hexagonal NbMo3Se8 [P-6m2], neutral vacant Mo site (site 1 of 2), 36-atom cell by r²SCAN+D3(BJ) => mean density of states in a window of roughly ±0.4 eV centred on EF 0.446 states/eV per atom
cubic Sc6Al2CN [Fm-3m] by HSE03 => mean density of states in a window of roughly ±0.4 eV centred on EF 0.313 states/eV per atom
tetragonal YFe2GeP [I4mm], neutral antisite Ge on the P sublattice, 25-atom cell by DFT (PBEsol) (remark: doubtful: the average over energy may be far from the value at the Fermi level itself, and can even change the other way) => mean density of states in a window of roughly ±0.4 eV centred on EF 0.748 states/eV per atom
In3B3P5As [P3m1], Al substituting for In (site 2 of 3), 1 in 9 by r²SCAN+SOC => mean density of states in a window of roughly ±0.4 eV centred on EF 0.073 states/eV per atom